Simulation summary

LDA run on Hf₆CN₂ in P3̄1m, no. 162, (112̄0) surface, 11.1 Å film (remark: doubtful: it includes the strain energy of another functional's geometry) finished: surface formation energy = 2.8 J m-2
HSE06 run on Cu2CdSnTe4 in I-42m, Ge substituting for Te, 1 in 16 finished: theoretical HOMO-LUMO energy gap ΔEHL = 0.000 eV
PBEsol run on Hg₂Cd₃MgTe₆ in P1, no. 1, Hg-site Zn (Zn(Hg)) (site 1 of 2), 1 in 4 finished: ΔE_sub = -0.5 eV
PBEsol+DMFT run on CoMnVSi in F4̄3m, no. 216, (110) surface, 7.9 Å film finished: largest screened d-shell local moment in the paramagnetic phase = 0.642 μ_B, max. d-shell μ_inst = 2.061 μ_B, QP mass enhancement = 1.504